PET-OMAD-S (machine-learned potential) predicts that Sn5Ge6C (P3m1) has a single-crystal elastic constant C44 of 19.48 GPa, an isotropic Poisson ratio (VRH) of 0.343, a HV (empirical estimate) of 2.824 GPa, a polycrystalline P-wave velocity of 3.728 km s⁻¹, a polycrystalline transverse sound velocity of 1.824 km s⁻¹ and a ΘD (elastic) of 206.9 K.
MACE-MPA-0 (machine-learned potential) predicts that Pr2ZrO2 (I4/mmm) has a single-crystal elastic constant C44 of 16.34 GPa, an isotropic Poisson ratio (VRH) of 0.378, a polycrystalline P-wave velocity of 3.852 km s⁻¹, a polycrystalline transverse sound velocity of 1.704 km s⁻¹ and a ΘD (elastic) of 201.2 K.
SevenNet-0 (machine-learned potential) gives Ni3CuIn2 (P3m1) a single-crystal elastic constant C44 of 51.80 GPa and an isotropic Poisson ratio (VRH) of 0.417.
EAM (force field) predicts that Co5Al3 (P3m1) (remark: doubtful: it relaxed to a cell whose proportions differ from the given one's by over 8%) has a single-crystal elastic constant C44 of 38.63 GPa, an isotropic Poisson ratio (VRH) of 0.334, a polycrystalline P-wave velocity of 5.121 km s⁻¹, a polycrystalline transverse sound velocity of 2.558 km s⁻¹ and a ΘD (elastic) of 364.4 K.